crystal  space group  expt.  functional  formation enthalpy [eV/atom]
SrNiSn  P4/nmm, no. 129  -  DFT-r2SCAN  -0.4
Y₆P₂NS₃  C2/m, no. 12  -  DFT-r2SCAN  -2.1
YPd₃Ag₂  Cmmm, no. 65  -  DFT-r2SCAN  -0.5
Ag₂Au₇Zn₂  P1̄, no. 2  -  DFT-r2SCAN  -0.1
Ag₅Sn  C2, no. 5  -  DFT-r2SCAN  0.0
WRu₃  I4/mmm, no. 139  -  DFT-r2SCAN  0.0
GeO  Pmn2₁, no. 31  GeO (phase not stated): formation enthalpy = -255.2 kJ/mol (298 K)  r²SCAN+rVV10  -1.2
Ca₂LaAgSe₄  P2/m, no. 10  -  r²SCAN+rVV10  -1.9